First-principles data

BaZn₂GaGe (space group I4mm) by r2SCAN → avg. Im ε_inter for λ from 800 to 2500 nm 19
CaAuSi₂ (space group P2₁/m) by r2SCAN → avg. Im ε_inter for λ from 800 to 2500 nm 11
CaY₂Ga₉ (space group P4/mmm) by r2SCAN → avg. Im ε_inter for λ from 800 to 2500 nm 41
Mg₇PtGe₂ (space group P3m1) by r2SCAN → avg. Im ε_inter for λ from 800 to 2500 nm 17
YHfRu₂ (space group P4/mmm) by r2SCAN → avg. Im ε_inter for λ from 800 to 2500 nm 13
Pd2Pt8Cu (space group C2/m) by r2SCAN → avg. Im ε_inter for λ from 800 to 2500 nm 77
Ag₃Br₄ (space group I4₁/amd) by r²SCAN+rVV10 → avg. Im ε_inter for λ from 800 to 2500 nm 3.5
ordered Hf₀.₅Ti₀.₅NbC₂ (space group P2/m) by r2SCAN → avg. Im ε_inter for λ from 800 to 2500 nm 12